DFT results

* amorphous oxide with a metal composition of In:Ga:Zn = 3:1:1, In atom (bonded to 6 O; 3.91 Å from the defect) at an O vacancy holding one H (charge +1; as H on metal; the missing O was bonded to 4 In; nearest metals In at 2.1 Å, In at 2.2 Å, In at 2.6 Å, In at 2.6 Å and In at 3.7 Å): HSE06 on r2SCAN geometries (remark: such values missed their lab check, which had only other elements; a learned potential made the glass; the sign means little, as η is near 1) ¹¹⁵In nuclear quadrupole coupling constant (C_Q) 238 MHz
* gas-phase dissociative electron attachment e⁻ + Zr(OMe)4(SMe2) → Zr(OMe)4⁻ + Me2S: B2GP-PLYP-D3(BJ)//ωB97X-D3(BJ) (remark: not checked against measurements) thermochemical onset at 0 K 1.07 eV
* elementary step Al(CH3)* + * → Al* + CH3* on RuAl(110) (Al/Ru termination): harmonic transition-state theory on r2SCAN+rVV10//rev-vdW-DF2 (remark: the same calculation in rev-vdW-DF2 missed its lab check on barriers; the slab's lower magnetic state isn't used) log10(k_f/s⁻¹) at 200 °C 1.7, log10(k_f/s⁻¹) at 300 °C 3.4, log10(k_f/s⁻¹) at 400 °C 4.7, log10 of the reverse rate coefficient in s⁻¹ per surface site at 300 °C, for unit coverages of the reacting species 7.3
* a free-standing (100) film of 6 cation layers cut from cubic (Fm-3m) HfO2, with 1 H2O taken up on each face per 25 Å² cell: LDA on r2SCAN+rVV10 geometries (remark: not checked against measurements; the film left that phase as it relaxed, and what it became depends on the search; sensitive to the arrangement of H) magnitude of the vacuum potential step across the slab 0.00 eV